Simulation summary

At the LAK on r2SCAN geometries level, a Zn atom (bonded to 4 O; 2.61 Å from the defect) at an O vacancy holding two H (charge 0; as two H on metals; the missing O was bonded to 2 In and 2 Zn; nearest metals Zn at 2.1 Å, Zn at 2.1 Å, In at 2.2 Å, In at 2.8 Å and Zn at 3.2 Å) in a-InZnO (In:Zn = 1:5) (remark: such values missed their lab check; a learned potential made the glass) shows a QCC C_Q for Zn-67 of 26.5 MHz.
According to r2SCAN, a Zn atom (bonded to 4 O; 3.50 Å from the defect) at interstitial H (charge +1; as a hydroxyl; nearest metals Zn at 2.4 Å, Zn at 2.5 Å, In at 2.7 Å, In at 2.7 Å and Zn at 3.0 Å) in a-InZnO (In:Zn = 1:2) (remark: such values missed their lab check; a learned potential made the glass) has a QCC C_Q for Zn-67 of -19.9 MHz and a quadrupolar asymmetry of 0.82.
At the r2SCAN level, a Zn atom (bonded to 4 O at 1.92 to 2.03 Å) in amorphous Ga-Zn oxide (Ga:Zn = 1:5) (defect-free, quenched sample 4) (remark: such values missed their lab check; a learned potential made the glass) shows a QCC C_Q for Zn-67 of 16.0 MHz and a quadrupolar asymmetry of 0.80.
At the HSE06 on r2SCAN geometries level, a Zn atom (bonded to 4 O; 2.47 Å from the defect) at interstitial H (charge -1; as a hydroxyl; nearest metals Zn at 2.5 Å, In at 2.7 Å, Zn at 2.7 Å, Zn at 2.8 Å and In at 3.1 Å) in amorphous In-Ga-Zn oxide (In:Ga:Zn = 2:1:3) (remark: such values missed their lab check; a learned potential made the glass; metals trap two of the electrons, and in HSE06 such forms are almost never as stable as charge +1; includes a lasting rearrangement of the glass) shows a QCC C_Q for Zn-67 of -32.3 MHz.